First-principles data

Zr6TeS17 [Pm, No. 6] (carriers: holes) was studied in HSE06, where its hole mass in HSE06, in the lightest direction equals 0.12 mₑ, its assured density-of-states mass of the holes in HSE06 equals 1.34 mₑ, its complexity factor of the holes in HSE06 equals 7.4, its assured complexity factor of the holes in HSE06 equals 7.4 and its least vertical distance from the holes' band to the next, near its edge, in HSE06 equals 0.91 eV.
ThNb2WO10 [Cmm2] (carriers: holes) was studied in HSE06, where its hole mass in HSE06, in the lightest direction equals 0.28 mₑ, its hole mass in HSE06, in the heaviest direction equals 41.29 mₑ, its assured density-of-states mass of the holes in HSE06 equals 2.57 mₑ, its complexity factor of the holes in HSE06 equals 9.1, its assured complexity factor of the holes in HSE06 equals 6.1 and its least vertical distance from the holes' band to the next, near its edge, in HSE06 equals 1.54 eV.
CsGeCl3 [I-43m, No. 217] (carriers: holes) was studied in HSE06, where its hole mass in HSE06, in the lightest direction equals 0.22 mₑ, its hole mass in HSE06, in the heaviest direction equals 0.22 mₑ, its assured density-of-states mass of the holes in HSE06 equals 0.21 mₑ, its complexity factor of the holes in HSE06 equals 0.9, its assured complexity factor of the holes in HSE06 equals 0.9 and its least vertical distance from the holes' band to the next, near its edge, in HSE06 equals 2.05 eV.
K4AgPO4 [P21/m] (carriers: holes) was studied in HSE06, where its hole mass in HSE06, in the lightest direction equals 0.65 mₑ, its hole mass in HSE06, in the heaviest direction equals 6.98 mₑ, its assured density-of-states mass of the holes in HSE06 equals 1.45 mₑ, its complexity factor of the holes in HSE06 equals 1.4 and its assured complexity factor of the holes in HSE06 equals 1.4.
NaCa2Lu2AsS4 [C2/m, No. 12] (carriers: holes) was studied in HSE06, where its hole mass in HSE06, in the lightest direction equals 0.24 mₑ, its hole mass in HSE06, in the heaviest direction equals 2.00 mₑ, its assured density-of-states mass of the holes in HSE06 equals 0.79 mₑ, its complexity factor of the holes in HSE06 equals 1.7, its assured complexity factor of the holes in HSE06 equals 1.7 and its least vertical distance from the holes' band to the next, near its edge, in HSE06 equals 0.86 eV.